Computed values

According to transition-state theory on r2SCAN+rVV10, H2 adsorbed on a full inhibitor layer of butyl(dimethylamino)dimethylsilane (bound by SiMe2(nBu)(NMe2) + H* → SiC6H15* + C2H7N; 0.7 per nm²) on methylated amorphous SiO2 (a model of SiOCH), with 2.8 Si-CH3 and 1.4 OH per nm² (1.45 nm² cell) (remark: this method missed its lab check on layers' densities and losses; one patch of a glass that a learned potential made; the slab may have a lower form) has a log₁₀ of the Arrhenius prefactor for desorption of the intact molecule, in s⁻¹, at 250 °C of 10.6, a lg(k_des/s⁻¹), molecular desorption, T = 150 °C of 11.4, a lg(k_des/s⁻¹), molecular desorption, T = 250 °C of 11.2, a lg(k_des/s⁻¹), molecular desorption, T = 350 °C of 11.1 and a lg(k_des/s⁻¹), molecular desorption, T = 450 °C of 11.0.

According to transition-state theory on r2SCAN+rVV10, tricarbonyl(1,3-cyclohexadiene)ruthenium adsorbed on a full inhibitor layer of acetic acid (bound by AcOH + NH2* → C2H3O2* + NH3; 4.3 per nm²) on amorphous Si3N4 with 4.3 NH2 and 4.3 NH per nm² (1.16 nm² cell) (remark: not checked against measurements; one patch of a glass that a learned potential made; the slab has a lower form; with estimated vibrations) has a log₁₀ of the Arrhenius prefactor for desorption of the intact molecule, in s⁻¹, at 250 °C of 18.1.

According to transition-state theory on r2SCAN+rVV10, H2 adsorbed on a full inhibitor layer of acetic acid (bound by AcOH + OH* → C2H3O2* + H2O; 3.9 per nm²) on amorphous Ta₂O₅ with 4.7 OH/nm² (supercell area of 1.27 nm²) (remark: this method missed its lab check on layers' densities and losses; one patch of a glass that a learned potential made; the reference surface relaxed to a lower form; the slab has a lower form) has a log₁₀ of the Arrhenius prefactor for desorption of the intact molecule, in s⁻¹, at 250 °C of 12.8, a lg(k_des/s⁻¹), molecular desorption, T = 250 °C of 13.0, a lg(k_des/s⁻¹), molecular desorption, T = 350 °C of 12.9 and a lg(k_des/s⁻¹), molecular desorption, T = 450 °C of 12.9.

At the transition-state theory on r2SCAN+rVV10 level, MoCl5 adsorbed on a full inhibitor layer of thiophene (bound by thiophene → C4H4S*; 2.6 per nm²) on bare molybdenum(110) (supercell area of 1.54 nm²) (remark: not checked against measurements; with estimated vibrations) shows a log₁₀ of the Arrhenius prefactor for desorption of the intact molecule, in s⁻¹, at 400 °C of 18.1.